Calculated properties

Formula  Space group  System  Theory  Atomic volume [Å³/atom]
ScY2LaP4  Imma  -1.5% (001) biaxial strain  SOGGA11  22.9
Co5Ta3  Cmmm  at a pressure of 8 GPa  MACE-MPA-0 (machine-learned potential)  12.8